Computed values

DFT (r2SCAN) run on aluminum nitride (space group R-3) finished: calculated band gap Eg = 3.86 eV [measured: AlN (2H, P63mc): band gap 6.2 eV (300 K)]
HSE06+D3 run on bismuth chloride (space group Cmcm) finished: calculated band gap Eg = 3.76 eV
r2SCAN+rVV10 run on strontium titanate (space group R-3c) finished: calculated band gap Eg = 2.35 eV [measured: SrTiO3 (Pm-3m): band gap 3.2 eV (298 K)]
hybrid DFT (HSE06) run on CsBaBr3 (space group R3c) finished: calculated band gap Eg = 5.64 eV